Task: estimate the r2SCAN shifted to the HSE06 gap result for CaBiO$_3$ [R3].
Answer: real part of the refractive index at 589 nm with the electric field perpendicular to c 2.93 and refractive index n$_c$ at 589 nm 2.97